DFT results

hexagonal Co(0001)/hexagonal CdS(0001)A junction by r2SCAN+rVV10 (remark: this method failed a lab check: work of separation) -> work of separation 1.54 J/m²
rhombohedral Ni3S2(10-11)/tetragonal AgIn5Se8(001) junction by r2SCAN+rVV10 (remark: this method failed a lab check: work of separation) -> work of separation 0.905 J/m²
hexagonal Ti2AlC(0001)/rhombohedral Ni3Se2(10-11) junction by r2SCAN+rVV10 -> work of separation 3.51 J/m², shortest distance across 2.43 Å, contact potential 0.181 eV
cubic TiN(100)/tetragonal Pr2O2Te(103) junction by r2SCAN+rVV10 (remark: this method failed a lab check: work of separation) -> work of separation 0.970 J/m²
P6/mmm MgB2(0001) on C2/c ZrMo2O8(001), fit 2 by r2SCAN+rVV10 (remark: this method failed a lab check: work of separation) -> work of separation 2.77 J/m²
α-Ti2Se(100)/tetragonal HgCdTe2(100) [zincblende (110)] junction by r2SCAN+rVV10 (remark: this method failed a lab check: work of separation) -> work of separation 1.93 J/m²
C2/c PrNbO4(22-1) on F-43m AlAs(111)B, fit 2 by r2SCAN+rVV10 -> work of separation 1.38 J/m², shortest distance across 1.75 Å, interface dipole -1.18 eV
Pnma TaVO5(010) on I41/amd ZrSiO4(100) by r2SCAN+rVV10 -> work of separation 1.34 J/m², shortest distance across 1.97 Å, interface dipole 0.0229 eV
rhombohedral Bi2Te3(0001)/rhombohedral Bi2Te2Se(0001) junction by r2SCAN+rVV10 -> work of separation 0.306 J/m², shortest distance across 3.90 Å, interface dipole 0.00889 eV
P6/mmm ThIr5(0001) on P212121 GeF2(101) by r2SCAN+rVV10 (remark: this method failed a lab check: work of separation) -> work of separation 1.78 J/m²
tetragonal Pb2ZrTiO6(110) [perovskite (100)]/antiferroelectric PbZrO3(001) junction by r2SCAN+rVV10 -> work of separation 2.33 J/m², shortest distance across 1.98 Å, interface dipole 0.197 eV
bct In(001)/antifluorite Rh2P(111) junction, lattice match 2 by r2SCAN+rVV10 -> work of separation 2.18 J/m², shortest distance across 2.66 Å, contact potential -0.572 eV
Tl(0001) on ζ-Fe2N-structured Mo2C(111) by r2SCAN+rVV10 -> work of separation 1.96 J/m², work of adhesion (at most twice the metal's surface energy) 0.938 J/m², contact angle 0 degrees, spacing 1.66 Å
Pnma SrCO3(100) on P4bm Ba2TiSi2O8(100) by r2SCAN+rVV10 -> work of separation 1.09 J/m², shortest distance across 2.14 Å, interface dipole 0.433 eV
P63/mmc Hf(10-10) on P21/m HfS3(001) by r2SCAN+rVV10 (remark: this method failed a lab check: work of separation) -> work of separation 3.64 J/m²
tetragonal Mo2B(101)/NaCl-type GdSb(100) junction by r2SCAN+rVV10 -> work of separation 2.46 J/m², shortest distance across 2.72 Å, contact potential 0.0215 eV